Q: What does r2SCAN give for Y5Ni19 [R-3m]?
A: The mean Y Bader volume is 14.2 Å3 and the mean Ni Bader volume is 13.5 Å3.

Q: What does HSE06 give for Ba2Cu3O6 [P2/m]?
A: The calculated minimum direct energy gap is 1.68 eV.

Task: estimate the r2SCAN result for the Mössbauer hyperfine parameters of 119Sn in Sc4PtSnO [Cmcm].
Answer: isomer shift at Sn nuclei (CaSnO3 or SnO2 standard) 1.80 mm/s, QS(Sn) 0.34 mm/s, electric field gradient Vzz at Sn -4.08 ×10²¹ V/m² and asymmetry parameter of the electric field gradient at Sn 0.16

Task: estimate the r2SCAN result for Mg2HfPd3 [P4/mmm].
Answer: imaginary dielectric function ε2 (interband only) at 3 eV 7.3 and imaginary dielectric function ε2 (interband only) at 5 eV 8.0

Q: What does r2SCAN give for YAlGe2 [I4/mmm]?
A: The DOS at the Fermi level is 0.24 per eV per atom.

Q: What does r2SCAN+U give for FrMoF4 [P4/mbm]?
A: The electric field gradient Vzz at Fr is 7.51 ×10²¹ V/m², the asymmetry parameter of the electric field gradient at Fr is 0.15, the electric field gradient Vzz at Mo is -9.76 ×10²¹ V/m², the asymmetry parameter of the electric field gradient at Mo is 0.00, the Mo NQCC (absolute value) is 5.19 MHz and the position of the highest-frequency peak in the molybdenum NQR spectrum is 1.56 MHz.

Q: What does r2SCAN give for Sc2NiPt [P4/mmm]?
A: The rigidity modulus is 47.8 GPa, the elastic modulus is 128 GPa, the Poisson ratio is 0.34, the mass density is 8.51 g/cm^3, the inverse volume compressibility is 134 GPa and the elastic anisotropy index Aᵁ is 0.19.

Task: estimate the r2SCAN result for HoMo6Se8 [R-3].
Answer: DOS at the Fermi level 0.50 per eV per atom

Task: estimate the r2SCAN result for TiTaFe2 [Fm-3m].
Answer: real permittivity ε′ at 633 nm 5.2 and dielectric loss factor ε″ at 633 nm wavelength 27

Q: What does r2SCAN give for LaEu2Pt3Pb3 [Amm2]?
A: The shortest Pt–Pb bond length is 2.89 Å, the shortest La–Pt bond length is 3.08 Å and the shortest Eu–Pt bond length is 3.17 Å.

Q: What does r2SCAN give for Ba3ErRu2O9 [P63/mmc]?
A: The me* in the ab plane is 6.6 m₀.

Q: What does HSE06 give for CuSn2SeS3 [R-3m]?
A: The calculated band gap is 0.00 eV.

Task: estimate the r2SCAN result for MgZr4C3 [R-3m].
Answer: cell volume per atom 16.0 Å3/atom

Q: What does r2SCAN+rVV10 give for CePuH2Br4 [P-6m2]?
A: The cell volume per atom is 24.0 Å3/atom.

Task: estimate the r2SCAN result for RuPd2Pt [P4mm].
Answer: L* 90, a* value 1, b* 2 and chroma C* 2

Task: estimate the r2SCAN+rVV10 result for C4H4N2S2 [P21/c].
Answer: shortest H–N bond length 1.03 Å, shortest C–H bond length 1.08 Å, shortest C–N bond length 1.36 Å and shortest C–S bond length 1.67 Å